DFT results

We ran r²SCAN on r²SCAN+rVV10 geometries on a Pca2_1 Hf0.5Zr0.5O2 (111) slab in vacuum (6 cation layers) (polar axis c, Hf and Zr in alternate planes, 1×2 cell, with 2 × (OH⁻ added on the positive face and H⁺ added on the negative face), doped with 1 Si for Hf per 91 Å² cell, dopants in the middle layers) (remark: not checked against measurements) and found that its E_sol (α-cristobalite in, m-HfO2 out) is 2.358 eV per Si.
We ran PBEsol on r²SCAN+rVV10 geometries on a free-standing (010) film of 6 cation layers cut from polar orthorhombic (Pca21) HfO2 (polar axis c, 2×1 cell, bare, doped with 1 Si for Hf per 53 Å² cell, dopants in the second cation layer at the face with the higher vacuum level before doping) (remark: not checked against measurements) and found that its E_sol (α-cristobalite in, m-HfO2 out) is 0.426 eV per Si and its doping-induced change in the vacuum-level step (face with the higher undoped vacuum level minus face with the lower) is -0.25 eV.